Simulation summary

(011) PtICl surface in P-1, #2
functional: r2SCAN+rVV10
surface energy σ: 0.19 J/m^2

Sc2RuRh in Fm-3m, (331) surface
functional: r2SCAN
surface energy σ: 2.17 J/m^2

(100) Sr₁₅PbCo₈Nb₈O₄₈ surface in F-43m, #216, spin-unpolarized
functional: r2SCAN+U
surface energy σ: 1.34 J/m^2

lanthanum palladium tin antimonide (La₁₆Pd₁₅SnSb₃₂) in I-42m, #121, (112) face
functional: r2SCAN+rVV10
surface energy σ: 0.94 J/m^2